Calculated properties

compound  symmetry  system  method  remark  total magnetic moment per atom [μB per atom]
HfFe$_5$  F$\bar{4}$3m, cubic  external pressure of 7.5 GPa  r²SCAN+rVV10  -  1.93
Sr2Co3Ge  R-3m  -  HSE  doubtful: the cell isn't fully relaxed  0.80